Calculated properties

Crystal & Space group & Functional & Volume [Å^3/atom] \\
\hline
NpAsS & P4/nmm & r2SCAN & 21 \\
FeTlAs & No. 129 & r2SCAN+rVV10 & 22 \\